Calculations on Cl-doped Σ11 (332)[1-10] symmetric tilt grain boundary in bcc Mo (solute replacing Mo at 1.8 Å from the GB plane, coverage of 1 atom per 0.93 nm²) with r2SCAN (remark: this method missed its lab check) yield a segregation energy from a substitutional site in bulk Mo (negative if bound) of -1.46 eV.

Calculations on interfacial W at coincident Mo(110)/TiN(001) (one impurity atom per 0.84 nm², near-coincidence match of 12:10 surface cells, in-plane rotation 26.2°, misfit accommodated by straining TiN -1.9% and -4.1%) with RPBE (remark: not checked against measurements; an idealized interface, with no sites tried inside the TiN) yield a segregation energy from a substitutional site in bulk Mo (negative if bound) (most stable site) of 0.02 eV.